Calculated properties

compound	space group	case	theory	remark	result
process e⁻ + Rh(SiH3) → Rh⁻ + SiH3 (DEA, gas phase)	-	-	PBE0-D3(BJ)//ωB97X-D3(BJ)	not checked against measurements; an atom's spin-orbit lowering may be too small	thermodynamic threshold (T = 0 K) 1.88 eV
LiPt intermetallic	P-6m2, no. 187	r2SCAN structure	GGA-PBEsol	-	ballistic conductance per unit area across the (0001) plane 0.258 ×10¹⁵ S/m²; ballistic conductance per unit area across the (10-10) plane 0.885 ×10¹⁵ S/m²; ballistic conductance per unit area across the (11-20) plane 0.937 ×10¹⁵ S/m²; ballistic conductance per unit area across the (10-11) plane 0.795 ×10¹⁵ S/m²
α-AlF3 (11-20)	-	reaction Al(CH3)* + 2 F* → Al vacancy + AlF2(CH3)(g) at a top Al atom (originally bonded to 5 F), 1.39 nm² cell	ωB97M-V//r²SCAN+rVV10	not checked against measurements	etch product desorption energy 3.97 eV
non-crystalline HfO2 with 6.7 surface OH groups per square nanometer	-	reaction O-[C3H9Si]* + HfCl4 → O-HfCl3* + [C3H9Si]Cl at a full inhibitor layer of (dimethylamino)trimethylsilane (bound by SiMe3(NMe2) + H* → SiC3H9* + C2H7N; 2.5 per nm²), 1.19 nm² cell, gas at 10 Pa	transition-state theory on HSE06-D3(BJ)//r²SCAN+rVV10	not checked against measurements; one patch of a glass that a learned potential made; with estimated vibrations	log10 of the site-normalised net rate (s⁻¹) at 150 °C, parallel reactions not considered -2.5; log10 of the site-normalised net rate (s⁻¹) at 250 °C, parallel reactions not considered 0.1; log10 of the site-normalised net rate (s⁻¹) at 350 °C, parallel reactions not considered -0.1
the gas-phase dissociative electron attachment e⁻ + MoO2(acac) → MoO(acac)⁻ + O	-	acac: acetylacetonato	B2GP-PLYP-D3(BJ)//ωB97X-D3(BJ)	not checked against measurements	thermodynamic threshold (T = 0 K) 5.86 eV
diamond cubic Si	Fd-3m	Ge on Si's site next to interstitial Li, charge +1, atom: Ge with 4 Si at 2.38 to 2.44 Å and 1 Li at 2.44 Å, part of the defect	HSE06 ΔSCF on r²SCAN geometries	such values missed their lab check; one k-point can split like atoms by about 0.3 eV	Ge 2p XPS chemical shift vs. Ge on the Si site (q = 0) 0.52 eV
gaseous Ta(SiH3)F4⁻	-	doublet, anion of: tetrafluoro(silyl)tantalum	ωB97X-D3(BJ)	-	Ta–Si separation 2.580 Å; minimum center–ligand bond length r(Ta–F) 1.905 Å; maximum centre-to-ligand Ta–F distance 1.989 Å; F-Ta-F bond angle (min.) 88 degrees; largest F–Ta–F bond angle 166 degrees; smallest ∠(F–Ta–Si) 97 degrees
Al2O3 on cation-terminated In0.5Ga0.5As(001)	-	O atom (bonded to 3 Al at 1.77 to 1.92 Å; 5.5 Å from the defect's centre; 5.2 Å into the amorphous Al2O3 from the interface) at an O vacancy (charge 0; 5.8 Å into the amorphous Al2O3 from the interface) in a stack	HSE06 ΔSCF	atoms' shifts narrowly missed their lab check; one small model of the interface; the alloy is an ordered stand-in; not converged with the cell's size	EB − ⟨EB⟩ for O 1s (average taken inside the amorphous Al2O3 without the defect) 0.01 eV
gaseous TeBr4	-	name: tellurium tetrabromide	binary-encounter-Bethe (BEB) theory on Hartree-Fock orbitals with an ωB97M-V threshold	not checked against measurements	peak total electron-impact ionisation cross-section 19.8 Å²; electron energy at which the ionization cross section peaks 62 eV
amorphous Ga2O3	-	Ga atom (bonded to 4 O at 1.82 to 1.86 Å), defect-free, quenched sample 4	r2SCAN meta-GGA	such values missed their lab check; a learned potential made the glass	⁷¹Ga quadrupole coupling C_Q (eQV_zz/h) -6.5 MHz; η (EFG) 0.30
elementary step 1,3-cyclohexadiene* → cyclo[CH2CHCHCHCHCH]* + H* over Ir(111)	-	chd: 1,3-cyclohexadiene	rev-vdW-DF2	-	breaking C-H bond distance at the TS 1.48 Å; magnitude of the imaginary frequency at the transition state in the rigid-slab approximation 749 cm⁻¹; Bader charge on the adsorbate in the transition state (net) -0.06 e; zero-point energy contribution to the forward activation barrier -0.11 eV
the gas-phase reaction ReO3F → ReO3 + F	-	-	a collision-limit estimate on PBE0-D3(BJ)	not checked against measurements	upper limit of log10 k∞ (k∞ in s⁻¹) at 200 °C -39.2; upper limit of log10 k∞ (k∞ in s⁻¹) at 300 °C -29.3; upper limit of log10 k∞ (k∞ in s⁻¹) at 400 °C -22.4